We ran MACE-MPA-0 (machine-learned potential) on SrCa₂Pt₉ (R3̄m) and found that its shear modulus (Hill average) is 54.49 GPa, its Young's modulus (Hill average) is 144.5 GPa, its elastic constant C11 is 208.0 GPa, its elastic constant C12 is 99.52 GPa, its elastic constant C13 is 96.16 GPa and its elastic constant C33 is 249.6 GPa. When C₁₇H₁₀N₅O₈Se₄ (P1̄) is calculated with rVV10, the shear modulus (Hill average) is 5.57 GPa, the Young's modulus (Hill average) is 14.96 GPa and the Poisson's ratio (Hill average) is 0.342.